Simulation summary

Formula & Case & Theory & Remark & Heat of solution relative to bulk Ir [eV] & Dissolution energy with respect to a free Ir atom [eV] \\
\hline
additional Ir atom in carbon-doped oxide (SiCOH) with one methyl per Si atom & total charge +1, EF halfway between the band edges, sample mean over cells with the metal at each cell's lowest-energy site & DFT (r2SCAN) & not checked against measurements; the glass is a bond-switching model & 4.57 & -2.53 \\